r2SCAN+U predicts that TbBiV₂W₂O₁₂ (Pc) (remark: 4f moments left out) has a magnetic moment of 0.22 Bohr magnetons per atom. PBEsol predicts that Cr3Co2SiN (Fd-3m) (remark: the magnetic order is undecided) has a magnetic moment of 0.00 Bohr magnetons per atom. r2SCAN+rVV10 gives V₂Mo₃O₁₄ (P3) a magnetic moment of 0.00 Bohr magnetons per atom. r2SCAN gives Ni₃ZnSi₂ (P6/mmm) a magnetic moment of 0.00 Bohr magnetons per atom. r2SCAN predicts that SrCa6Pd3O12 (P2/c) has a magnetic moment of 0.00 Bohr magnetons per atom. r2SCAN gives LuCuZnAs₂ (Pnma) a magnetic moment of 0.00 Bohr magnetons per atom. r2SCAN+rVV10 gives RbTlIn2Se4 (I422) a magnetic moment of 0.00 Bohr magnetons per atom. r2SCAN+D4 predicts that Mo₄P₃Te₂ (P6₃/mmc) has a magnetic moment of 0.00 Bohr magnetons per atom. HSE06+D3 predicts that beryllium iodide (Ibam) has a magnetic moment of 0.00 Bohr magnetons per atom. r2SCAN predicts that ZnIn4Bi2 (I4/mmm) has a magnetic moment of 0.00 Bohr magnetons per atom. r2SCAN+rVV10 gives Ca₄(O₂)F₆ (P6₃/mmc) a magnetic moment of 0.00 Bohr magnetons per atom. PBEsol predicts that Ba₆SrBi₃F₈ (P4/mmm) has a magnetic moment of 0.00 Bohr magnetons per atom. r2SCAN+rVV10 gives scandium monoboride (Cmcm) (remark: the magnetic order is undecided) a magnetic moment of 0.12 Bohr magnetons per atom. r2SCAN gives Ta2MoO6 (P42/mnm) a magnetic moment of 0.33 Bohr magnetons per atom. r2SCANh predicts that Cs₂CuVO₅ (P2₁/m) has a magnetic moment of 0.00 Bohr magnetons per atom. r2SCAN+U predicts that NaFePO4 (Pnma) has a magnetic moment of 0.00 Bohr magnetons per atom. r2SCAN+rVV10 gives InTaS3 (Pnma) a magnetic moment of 0.00 Bohr magnetons per atom. r2SCAN+U predicts that triclinic copper tungstate has a magnetic moment of 0.00 Bohr magnetons per atom. r2SCAN predicts that Pd₅HgS (P4/mmm) has a magnetic moment of 0.00 Bohr magnetons per atom. r2SCAN gives Ir3B2 (R-3c) a magnetic moment of 0.00 Bohr magnetons per atom. r2SCAN gives rhodium vanadate (P4₃) a magnetic moment of 0.00 Bohr magnetons per atom. HSE06+D3 gives SbSiTe₃ (P-31m) a magnetic moment of 0.00 Bohr magnetons per atom. r2SCAN gives HfTiSnO6 (P21/c) a magnetic moment of 0.00 Bohr magnetons per atom. r2SCAN+rVV10 gives HgAlSi5As3 (P1) a magnetic moment of 0.00 Bohr magnetons per atom. r2SCAN gives NbGe2 (Fddd) a magnetic moment of 0.00 Bohr magnetons per atom. r2SCAN+rVV10 predicts that beryllium selenate (C222₁) has a magnetic moment of 0.00 Bohr magnetons per atom. r2SCAN gives LiCu₂PSe₄ (I-42m) a magnetic moment of 0.00 Bohr magnetons per atom. r2SCAN gives Ti3NbN4 (P3m1) a magnetic moment of 0.00 Bohr magnetons per atom. PBEsol gives Hf₄Be₄AlGe₃ (P-6m2) a magnetic moment of 0.00 Bohr magnetons per atom. HSE06 gives BeGe₄O₉ (P2₁/m) a magnetic moment of 0.00 Bohr magnetons per atom. r2SCAN gives NaLa₂AuO₆ (P2₁/c) a magnetic moment of 0.00 Bohr magnetons per atom. B3LYP gives Ti₉Sn₄O₂₆ (C2/m) a magnetic moment of 0.00 Bohr magnetons per atom.